Calculations on the reaction HF(g) → HF(surface, split or whole) on rearranged form of bare β-Si3N4(0001), after adsorbing 1.3 HF per nm² (1.50 nm² cell) with RPBE//r2SCAN+rVV10 (remark: not checked against measurements; its edge-sharing tetrahedra may be unusually reactive) yield a cumulative average reaction energy up to this coverage, starting from zero of -3.64 eV and an incremental reaction energy, averaged from 0.7 per nm² up to this coverage of -3.65 eV.
Calculations on the reaction O-H* + SiH3(NiPr2) → O-SiH3* + HNiPr2 (first ligand exchange) on Si(111), with one OH on each top Si atom (slab area 1.15 nm² per cell) with transition-state theory on rev-vdW-DF2//r2SCAN+rVV10 (remark: r2SCAN+rVV10 missed its lab check on barriers) yield a log10 of the first-order rate constant in s⁻¹ for barrier crossing from the adsorbed state at 100 °C of 7.6, a log10 of the first-order rate constant in s⁻¹ for barrier crossing from the adsorbed state at 200 °C of 8.5, a log10 of the first-order rate constant in s⁻¹ for barrier crossing from the adsorbed state at 300 °C of 9.1 and a log10 of the first-order rate constant in s⁻¹ for barrier crossing from the adsorbed state at 400 °C of 9.5.
Calculations on a surface Ti atom (bonded to 5 N, and to Cl of the adsorbate; level with the adsorbate-free surface's top heavy atom; one of 2 alike) beside intact adsorbed SOCl2 on TiN(100) (clean surface) (surface concentration Γ = 0.86 nm⁻²) with r2SCAN ΔSCF on r2SCAN+rVV10 geometries (remark: its lab check passed, but had no case like this; partly dissociated, with a bond stretched by over 18%; at best metastable, as a reacted form is lower) yield a Ti 2p3/2 binding energy shift relative to the substrate peak of 0.29 eV, an initial-state term of ΔEB(Ti 2p3/2) relative to the substrate line of 0.40 eV and a final-state contribution to the Ti 2p3/2 core-level shift relative to the substrate peak of -0.11 eV.
With LAK on r2SCAN geometries, we obtain for an O atom (bonded to 2 In and 1 Ga; 2.51 Å from the defect) at interstitial H (charge +1; as a hydroxyl; nearest metals Ga at 2.4 Å, In at 2.6 Å, Ga at 2.9 Å, In at 2.9 Å and In at 3.1 Å) in amorphous ternary oxide containing indium and gallium in a mole ratio of 2 to 1 (remark: such values missed their lab check; a learned potential made the glass) a ¹⁷O QCC (C_Q) of 3.90 MHz.